{"compound": "free-standing (100) slab of tetragonal (P42/nmc) Hf₀.₅Zr₀.₅O₂ with 8 cation layers", "system": "indexed using lattice parameters 3.6, 3.6 and 5.2 Å, alternating planes of hafnium and zirconium, uptake of 1 HCl per 37 Å² cell on each face", "method": "r²SCAN+rVV10", "remark": "not checked against measurements", "cation layer 1 effective coordination number (layers numbered from the surface, mean of top and bottom)": 5.9, "cation layer 2 effective coordination number (layers numbered from the surface, mean of top and bottom)": 7.0, "cation layer 3 effective coordination number (layers numbered from the surface, mean of top and bottom)": 6.5, "cation layer 4 effective coordination number (layers numbered from the surface, mean of top and bottom)": 6.7}
{"compound": "substrate-free HfO₂ film 6 cation layers thick, cut parallel to the (1̄11) plane of the monoclinic P21/c crystal", "system": "2 H₂O(ads) per side per cell, cell area 44 Å²", "method": "r²SCAN+rVV10", "remark": "not checked against measurements", "cation layer 1 effective coordination number (layers numbered from the surface, mean of top and bottom)": 6.5, "cation layer 2 effective coordination number (layers numbered from the surface, mean of top and bottom)": 6.8, "cation layer 3 effective coordination number (layers numbered from the surface, mean of top and bottom)": 6.7}
{"compound": "antipolar Pbca ZrO₂ (210) slab in vacuum (8 cation layers)", "system": "hkl in the 10.1 × 5.3 × 5.1 Å cell setting, 6 H₂O/74 Å² adsorbed on each face", "method": "r²SCAN+rVV10", "remark": "not checked against measurements", "cation layer 1 effective coordination number (layers numbered from the surface, mean of top and bottom)": 6.8, "cation layer 2 effective coordination number (layers numbered from the surface, mean of top and bottom)": 6.8, "cation layer 3 effective coordination number (layers numbered from the surface, mean of top and bottom)": 6.8, "cation layer 4 effective coordination number (layers numbered from the surface, mean of top and bottom)": 6.8}